Simulation summary

Cu in an interstitial position in α-Al₂O₃ (R3̄c) (charge +2, 1 unpaired electron, no free-carrier scattering, 1e20 defects/cm³) was studied in PBEsol (partly with r2SCAN force constants) + T-matrix and Boltzmann transport (remark: the same calculation in r2SCAN missed its lab check on dopants that give free carriers; the defect's scattering is probably a little low; leaves out scattering by the defect's spin or reorientation; sensitive to a small gap between the defect's levels), where its average rate of phonon scattering by defects at 2 THz equals 4.7 ns⁻¹, its average rate of phonon scattering by defects at 3 THz equals 33 ns⁻¹, its average rate of phonon scattering by defects at 4 THz equals 160 ns⁻¹, its average rate of phonon scattering by defects at 6 THz equals 210 ns⁻¹, its average rate of phonon scattering by defects at 8 THz equals 190 ns⁻¹ and its average rate of phonon scattering by defects at 12 THz equals 200 ns⁻¹.
Within LDA, polar orthorhombic (Pca21) ZrO2 with Eu on 12.5% of the cation sites and compensating vacancies on 3.12% of the O sites (stress-free, one quasi-random Zr28Eu4O62 cell) (remark: not checked against measurements; a more distorted form of the stress-free polar phase is lower) is found to have a direction-averaged optical permittivity of 5.31.
the protolytic elimination of CH₄ from GaH(CH₃)₂ + H₂ to form GaH₂(CH₃) in the gas phase was studied in transition-state theory with Eckart tunneling on PW6B95-D3(BJ)//ωB97X-D3(BJ) (remark: the same calculation in ωB97M-V missed its lab check on rates), where its log₁₀[k∞(100 °C)/(cm³ molec⁻¹ s⁻¹)] equals -29.9, its log₁₀[k∞(200 °C)/(cm³ molec⁻¹ s⁻¹)] equals -26.3, its log₁₀[k∞(300 °C)/(cm³ molec⁻¹ s⁻¹)] equals -23.8 and its log₁₀[k∞(400 °C)/(cm³ molec⁻¹ s⁻¹)] equals -22.0.
Within r2SCAN+rVV10//rev-vdW-DF2, AlCpCl adsorbed on Al/Cu-terminated θ-CuAl2(101) (remark: the same calculation in rev-vdW-DF2 missed its lab check) is found to have a ΔE_form (ref. Al(s), CH₄(g), HCl(g), H₂(g)) of 4.18 eV.
A vacancy on the B sublattice in c-BN (net spin 2 μB at charge +1 and 3 μB at charge 0, in a metastable form at charge +1) was studied in HISS (remark: may be a broken-symmetry spin state; such values missed their lab check), where its relaxation energy in charge state +1, from the equilibrium geometry of charge state 0 equals 0.40 eV, its SHR in charge state +1, from the geometry of charge state 0 equals 3.8, its accepting-mode phonon energy ħΩ for charge state +1, along the +1/0 configuration coordinate equals 87 meV, its relaxation energy in charge state 0, from the equilibrium geometry of charge state +1 equals 0.41 eV, its SHR in charge state 0, from the geometry of charge state +1 equals 3.9 and its accepting-mode phonon energy ħΩ for charge state 0, along the +1/0 configuration coordinate equals 88 meV.
Within r²SCAN, an Ag substitutional on Ga in beta-Ga₂O₃ (C2/m) (charge -2, on the Ga site with 6 O at 1.94 to 2.07 Å) (remark: such values missed their lab check) is found to have an initial-state O 1s BE shift vs. pristine bulk (one atom, 2.2 Å from defect center) of -1.54 eV, a mean initial-state O 1s binding energy shift of 2 atoms at 2.3 Å from the defect centre, relative to the pristine crystal of -1.40 eV, an initial-state O 1s BE shift vs. pristine bulk (one atom, 2.4 Å from defect center) of -1.30 eV, a mean initial-state O 1s binding energy shift of 2 atoms at 2.5 Å from the defect centre, relative to the pristine crystal of -1.29 eV, an initial-state O 1s BE shift vs. pristine bulk (one atom, 3.0 Å from defect center) of -0.33 eV and an initial-state O 1s BE shift vs. pristine bulk (one atom, 3.4 Å from defect center) of -0.53 eV.
Within r2SCAN+rVV10//rev-vdW-DF2, HCOOH(a) → HCOO(a) + H(a) on Ru(0001) precovered with 2.9 trimethylenemethane/nm² (1.02 nm² cell, tmm: trimethylenemethane) (remark: not checked against measurements) is found to have a reaction energy with each species adsorbed separately of -0.99 eV.
the reaction Mo(PhMe)2* → Mo(cyclo[C(CH2)CHCHCHCHCH])(PhMe)* + H* on Mo(110) precovered with 1.1 PhMe per nm² (1.75 nm² cell) was studied in r2SCAN+rVV10//rev-vdW-DF2 (remark: the same calculation in rev-vdW-DF2 missed its lab check on clean surfaces' barriers; the barrier may be far too high, as the path may not begin at the reactant's lowest pose; any barrier to entering the layer is left out), where its energy of the activated complex relative to the reactant in the gas phase equals -1.52 eV.
Within rev-vdW-DF2, the reaction Rh(cyclo[CH2CHCHCHCHCH])(EtCp)* → Rh(EtCp)* + cyclo[CH2CHCHCHCHCH]* on Rh(100) (remark: the barrier may be far too high, as the path may not begin at the reactant's lowest pose) is found to have a Rh–C distance in the transition state, breaking bond of 3.11 Å, a magnitude of the imaginary frequency at the transition state in the rigid-slab approximation of 70 cm⁻¹, a transition-state net Bader charge of the adsorbate of -0.39 e and a zero-point energy correction to the forward activation energy of 0.01 eV.
Within HSE, the dangling bond of a carbon antisite (top-layer silicon site, bonded to three carbon atoms) near the polar-face 4H-SiC–SiO₂ interface of model 4 (0.9 Å into the 4H-SiC from interface 1, the Si face, (0001), of 4H-SiC against SiO2, total charge 0, reaction: C-Cl + H2O → C-OH + HCl) (remark: one path at one site in one model; the bonds that change differ from those named; not checked against measurements) is found to have an EIS − [E(neutral passivated site) + E(H₂O, gas)] of 0.44 eV, a transition-state energy ETS referenced to the isolated neutral passivated dangling bond and H₂O(g) of 2.96 eV and an energy of the final state with respect to the neutral passivated site alone and a free H₂O molecule of 0.76 eV.
Within HSE06-D3(BJ)//r2SCAN+rVV10, the ligand transfer F* + B(OCH3)3 → OCH3* + BF(OCH3)2, which hands OCH3 to a top La atom (originally bonded to 9 F) on LaF3(0001) (1.33 nm² cell) (remark: r2SCAN+rVV10 missed its lab check on barriers; a higher saddle may lie on the way; a lower path may exist; other bonds change too; the saddle covers only a later part of the step) is found to have a highest overall barrier between any state and a later state, with the desorption step counted of 1.58 eV.
Within HISS, interstitial F in non-crystalline Ga-Zn oxide of metal ratio Ga:Zn = 1:5 (remark: a learned potential made the glass; not checked against measurements; a lower hop is often missed; one hop doesn't show how mobile it is) is found to have a SD of the lowest hop barrier over sites, F hopping at charge -1 of 0.35 eV.
Within LDA, the 8-formula-unit BaZrO₃ perovskite supercell with 2 Hf substituted for Zr (one quasi-random cell, stress-free, space group Cmcm, pseudocubic axes a ≤ b ≤ c) (remark: not checked against measurements; its symmetry isn't settled) is found to have a lattice constant a of 4.134 Å, a unit-cell dimension b of 4.145 Å, a c of 4.145 Å, a cell volume divided by the number of formula units of 71.01 Å³, an average bond angle at anions shared by neighboring octahedra of 171.1 ° and a largest deviation of α, β or γ from 90° of 0.2 °.
N on O's site next to Ti on Hf's site in monoclinic HfO2 (P21/c) (charge +2, spin 1/2, on the O site with 3 Hf at a mean 2.08 Å, about C1 symmetry, nucleus: O with 3 Hf at 2.04 to 2.12 Å, 2.8 Å from the atom with the most spin) was studied in r2SCAN on HSE06 geometries, where its ¹⁷O CQ equals -0.76 MHz and its N↑ − N↓ in the atom's Voronoi cell equals 0.019 electrons.
a Si dangling bond (backed by two O and one Si) with added OH near the interface of SiO2 on Si(001) (model 2) (0.9 Å into the amorphous SiO2 from interface 1) was studied in HSE (remark: one site in one model), where its net spin magnetic moment in charge state 0 equals 0.00 μ_B.
The recoil ejection of O from the surface of fluorinated anatase TiO2(001), with 4.7 terminal F per nm² (kick along the outward normal to the O atom, which has 3 O-Ti bonds to the surface and lies 1.90 Å below the highest atom, 1.28 nm² cell at 0 K) was studied in r2SCAN molecular dynamics (remark: not checked against measurements), where its residual outward Ek of escaped O (est., E_recoil = 13.44 eV) equals 0.24 eV and its residual outward Ek of escaped O (est., E_recoil = 15.46 eV) equals 3.40 eV.